First-principles data

Calculations on Pb2Sb2Te3 (space group #166) with HSE06 with spin-orbit coupling yield a narrowing of HSE06's band gap by spin-orbit coupling of 0.00 eV and a band gap by HSE06 without spin-orbit coupling of 0.00 eV.